Calculated properties

## La2Rh4CuGa3 (P-4m2)
DFT (r2SCAN) results
remark: metallic, and in good metals electrons carry most of the heat
K/G: 4.80
longitudinal elastic wave velocity (vl): 4.32 km s⁻¹
transverse acoustic velocity: 1.75 km s⁻¹
average acoustic velocity: 1.98 km s⁻¹
characteristic Debye temperature Θ: 222 K
minimum lattice thermal conductivity: 0.62 W/(m K)

## CoPO4 (Pna21)
r2SCAN+U results
K/G: 0.57
longitudinal elastic wave velocity (vl): 2.58 km s⁻¹
transverse acoustic velocity: 1.87 km s⁻¹
average acoustic velocity: 2.02 km s⁻¹
characteristic Debye temperature Θ: 237 K
minimum lattice thermal conductivity: 0.55 W/(m K)

## LuMo6Se8 Chevrel phase
DFT (r2SCAN) results
remark: metallic, and in good metals electrons carry most of the heat
K/G: 2.18
longitudinal elastic wave velocity (vl): 4.19 km s⁻¹
transverse acoustic velocity: 2.23 km s⁻¹
average acoustic velocity: 2.49 km s⁻¹
characteristic Debye temperature Θ: 272 K
minimum lattice thermal conductivity: 0.65 W/(m K)

## Cu2NiO4 (I41/a)
r2SCAN+U results
K/G: 2.39
longitudinal elastic wave velocity (vl): 6.12 km s⁻¹
transverse acoustic velocity: 3.17 km s⁻¹
average acoustic velocity: 3.55 km s⁻¹
characteristic Debye temperature Θ: 497 K
minimum lattice thermal conductivity: 1.5 W/(m K)